First-principles data

1T-SnSe2 (P-3m1), temperature: 900, bands: hse06, doping: 19 | Boltzmann transport with scattering in proportion to the density of states (r2SCAN's bands fitted to HSE06's, with spin-orbit coupling) | Seebeck coefficient with 10¹⁹ electrons per cm³ at 900 K, with scattering in proportion to the density of states -390 μV/K | Seebeck coefficient with 10¹⁹ holes per cm³ at 900 K, with scattering in proportion to the density of states 468 μV/K